DFT results

Within r2SCAN, InAl3GaSb5 (Cm, #8) is found to have a volumetric mass density of 4.768 g cm⁻³, an average nearest-neighbour interatomic distance of 2.683 Å, a unit cell dimension a of 22.96 Å, a lattice parameter b of 4.418 Å, a c-axis lattice parameter of 6.238 Å and a conventional unit-cell parameter β of 105.7 deg. Within HSE06, substitutional Pb on the La site (Pb_La) in Ba2LaTaO6 (R-3, #148) (1 in 4) is found to have a theoretical max. energy gap near EF of 2.352 eV and a theoretical energy gap between occupied and unoccupied states of 0.000 eV. Within r2SCAN, CsScMnBr6 (P312, #149) is found to have a maximum site-projected spin moment of 4.610 μ_B. a (100)-oriented VPd5 surface (Cmmm, #65) (5.8 Å film) was studied in PBEsol, where its work function equals 4.9 eV. In4AlP2Sb3 (C2, #5) was studied in PBEsol (remark: doubtful: the gap is so narrow that the bands may be inverted), where its directional harmonic mean hole mass ⟨1/mh*⟩⁻¹ equals 0.052 m₀. Within r2SCAN, a (100)-oriented HfRhPtIn surface (I-4m2, #119) (4.2 Å film) is found to have an average DOS within approximately ±0.2 eV of the Fermi level of 0.398 states/eV per atom. a (100)-oriented SrTaIr surface (P4/nmm, #129) (4.5 Å film) was studied in PBEsol, where its work function equals 2.6 eV. Within HSE06, a neutral Sb-on-Pd antisite in LaPdNiSb2 (P4/nmm) (30-atom cell, from the pure elements) (remark: doubtful: it includes the strain energy of another functional's geometry) is found to have a formation energy of 2.7 eV. Within PET-OMat-S (machine-learned potential), the neutral C interstitial (C_i) in VW2Si6 (C222, #21) (36-atom cell, from the pure elements) is found to have a formation energy of 3.9 eV. Within r2SCAN+D3(BJ), substitutional Sb on the Zn site (Sb_Zn) (next to 4 Te) in Hg2Zn2STe3 (Cm, #8) (1 in 8) (remark: doubtful: it includes the strain energy of another functional's geometry) is found to have a substitution energy E_sub of 2.8 eV. Within r2SCAN, BaZn (Pm-3m) is found to have a formation energy of -0.2 eV per atom. a (100)-oriented BaSrMgAs2 surface (Cmc2_1, #36) (4.5 Å film) was studied in HSE06, where its theoretical bandgap equals 1.5 eV. a (100)-oriented Ga5Al7 surface (C2/m, #12) (6.6 Å film) was studied in r2SCAN, where its work function equals 4.4 eV. A neutral missing Y atom (V_Y) (next to 1 Ga and 7 Zn) in Y4Zn3Ga (R-3m, #166) (32-atom cell, from the pure elements) was studied in PET-OMAD-S (machine-learned potential), where its formation energy equals 2.2 eV. Within LDA, Te substituting for Sb in BaMg2Sb2 (C2/c) (1 in 16) (remark: doubtful) is found to have a cell spin magnetic moment of 0.001 μ_B and a maximum site-projected spin moment of 0.001 μ_B. The (010) surface of Ga5Ge (Cmmm) (11.9 Å film) was studied in LDA (remark: doubtful), where its average DOS within approximately ±0.2 eV of the Fermi level equals 0.436 states/eV per atom. Within PBEsol, Mg2HgSe2Te (Cmc2_1, #36) is found to have a directional harmonic mean hole mass ⟨1/mh*⟩⁻¹ of 0.335 m₀, a Voigt–Reuss–Hill shear modulus of 13.38 GPa, a polycrystalline Young's modulus (Hill) of 36.47 GPa, a VRH Poisson's ratio of 0.363, a longitudinal wave speed cL in a polycrystal of 3.495 km s⁻¹ and a transverse acoustic velocity vT in polycrystalline form of 1.619 km s⁻¹. Within HSE03, zinc perrhenate (P-3m1, #164) is found to have a theoretical bandgap of 5.1 eV. Within r2SCAN, MgZn2Cd2HgTe6 (Cm, #8) is found to have an electron effective mass m* of 0.10 m₀. Within LDA, substitutional Ge on the O site (Ge_O) (site 2 of 3) in theta-alumina (C2/m, #12) (1 in 36) is found to have a cell spin magnetic moment of 2 μ_B and a maximum site-projected spin moment of 1.306 μ_B. In experiments on SnO2 (phase not stated), the band gap is 3.5 eV (approximate value, undoped n-type). Within r2SCAN+rVV10, pyrite-type tin dioxide is found to have a theoretical max. energy gap near EF of 1.598 eV and a theoretical energy gap between occupied and unoccupied states of 1.598 eV. Within HISS, V3W2Al (P4/mmm) is found to have a theoretical bandgap of 0.0 eV. As substituting for O (site 4 of 5) in Bi2Se3O10 (C2/c) (1 in 20) was studied in r2SCAN (remark: doubtful: the result may have an error that comes from the set-up or the analysis), where its maximum site-projected spin moment equals 0.192 μ_B. Substitutional Pb on the Ga site (Pb_Ga) in Ta4GaTe4Se4 (F-43m, #216) (1 in 4) was studied in PET-MAD-S 1.6 (machine-learned potential), where its substitution energy E_sub equals 1.4 eV.